Simulation summary

At the optB88-vdW level, tetragonal ordered Na2Se0.5S0.5 (P4/mmm) (remark: doubtful: it includes the strain energy of another functional's geometry) shows an alloy formation enthalpy from the Fm-3m parent compounds Na2S and Na2Se of 1.565 meV per atom.